| crystal | space group | case | observed | theory | result |
|---|---|---|---|---|---|
| C₁₂H₈AgN₅O₃ | C2, monoclinic | - | - | rVV10 | mean electron mass 2.65 electron masses |
| ordered Sn₀.₂Ge₀.₈ | R-3m, rhombohedral | - | - | DFT (PBEsol) | energy of formation 0.06 eV per atom |
| PtFe₁₅ | Pm-3m, cubic | +1% uniaxial strain along [001] | - | r2SCAN meta-GGA | net moment 2.47 μB per atom |
| Ca₆Al₂O | Fm-3m, cubic | - | - | r2SCAN meta-GGA | volume 26.7 Å³ per atom |
| Mg₄CdSe₂Te₃ | R3m, rhombohedral | - | - | r2SCAN meta-GGA | hole mass (harmonic mean over directions) 0.516 m_e |
| BiRuO₃ | Pm-3m, cubic | - | - | MACE-MPA-0 (machine-learned potential) | energy of formation -0.84 eV per atom |
| chalcopyrite AgInSe₂ | - | - | band gap = 1.24 eV (chalcopyrite, 300 K) | GW (G0W0@HSE06) | calculated band gap 0.99 eV |
| CuMo₈ | I4/mmm, tetragonal | +1.5% uniaxial strain along [110] | - | PET-OMAD-S (machine-learned potential) | energy relative to the unstrained cell 1.775 meV/atom; uniaxial stress, positive in tension 2.588 GPa |
| Hf₄Mo | C2/m, monoclinic | - | - | PBEsol+DMFT | largest lasting moment of a d shell in the paramagnet 0.119 μB; largest instantaneous moment of a d shell 1.733 μB; mass enhancement of the quasiparticles 1.025 |
| CuGa₂PS₂ | I-4m2, tetragonal | - | - | DFT (PBEsol) | bulk modulus 86 GPa |
| TiAuAl | P6₃/mmc, hexagonal | +1.5% biaxial strain in the (10-10) plane | - | DFT (PBEsol) | volume 16.2 Å³ per atom |
| Fe6Pt5Ni | Immm | - | - | r2SCAN meta-GGA | density of states within about 0.4 eV of the Fermi level 0.623 states/eV per atom; spin polarisation near the Fermi level -54.65 %; largest spin moment on one atom 3.256 μB |
| Ba₂HfOS₃ | Immm, orthorhombic | +1% biaxial strain in the (001) plane, other dimensions held | - | SCAN0 | calculated smallest direct gap 3.551 eV |
| C₁₂H₁₀Cl₂ZnN₂O₄ | P-1, triclinic | - | - | DD-RSH-CAM | calculated smallest direct gap 6.168 eV |
| chalcopyrite CuAlSe₂ | - | +3% biaxial strain in the (100) plane | unstrained CuAlSe2 (I-42d): band gap = 2.7 eV | DFT (PBEsol) | calculated band gap 0.82 eV |
| HgSiSe | P3m1 | at 1 GPa | - | rMS-RPBEl | density of states within about 0.2 eV of the Fermi level 0.289 states/eV per atom; mean Fermi velocity 7.553 10⁵ m/s |